Calculated properties

Compound & Space group & Functional & Result & experimental value \\
\hline
tetragonal Sr3Ga2O6 & I4/mmm & r²SCAN & formation energy from the elements -2.6 eV/atom & - \\
cubic Cs2GeF6 & Fm-3m & HSE & net spin moment 0.0 μB per atom & - \\
LaPdSn & Pnma & r2SCAN, from the optical spectrum & plasma frequency of the Drude term 2.82 eV & - \\
hexagonal Ca5V3O13 & P63/m & HSE & mean free path above which phonons carry half of the heat at 300 K (Boltzmann transport, HSE06) 15.1 nm; fractional four-phonon scattering rate Γ4/Γ_tot of heat-carrying phonons at 300 K from the HSE06 Boltzmann transport equation (BTE) 16.0 % & - \\
Hf2AlN MAX phase & P63/mmc & r²SCAN & ρ_calc 10.57 g cm⁻³; formation energy with respect to competing phases 34 meV/atom; cohesive energy 6.45 eV/atom; electronic density of states at the Fermi level N(EF) 0.32 per eV per atom & - \\
orthorhombic LaMoO3 & Pnma & r2SCAN+U+rVV10 & bulk modulus 182 GPa & - \\
chalcopyrite ZnSiAs2 & - & HSEsol, of the electrons alone, at long wavelengths & optical anisotropy Δn 0.020; refractive index 3.211 & refractive index = 3.19 (chalcopyrite, at 10600 nm) \\
trigonal NaIn2Sn3 & P-3m1 & r2SCAN+rVV10 & formation energy from the elements 0.0 eV/atom & - \\
hexagonal SrCo2In9 & P6/mmm & GGA-PBEsol & net spin moment 0.0 μB per atom & - \\
tetragonal S4N4 & I-42m & r²SCAN & atomic volume 20 Å^3/atom & - \\
tetragonal Mn7GeN2 & P4/mmm & r²SCAN & atomic volume 13 Å^3/atom & - \\
chalcopyrite MgSnAs2 & I-42d & r²SCAN & ε∞ (r2SCAN) 9.64 & - \\